Simulation summary

Calculations on a Ca-on-Al substitution in alpha-aluminum oxide (charge 0, spin 1/2, about C1 symmetry, nucleus: Al with 6 O at 1.80 to 2.15 Å, 1.86 Å from the atom with the most spin) with PBEsol on HSE06 geometries (remark: the isotropic part lacks core polarization) yield a ²⁷Al isotropic hyperfine coupling constant of -14.5 MHz and a ²⁷Al dipolar hyperfine coupling b (A∥ = a_iso + 2b) of 0.09 MHz. With PBEsol on HSE06 geometries, we obtain for a Ta-on-Al substitution in aluminum nitride (charge 0, spin 1, about C3v symmetry, nucleus: Al with 4 N at 1.89 to 1.97 Å, 4.62 Å from the atom with the most spin) (remark: the isotropic part lacks core polarization) a ²⁷Al isotropic hyperfine coupling constant of -1.11 MHz and a ²⁷Al dipolar hyperfine coupling b (A∥ = a_iso + 2b) of -0.06 MHz.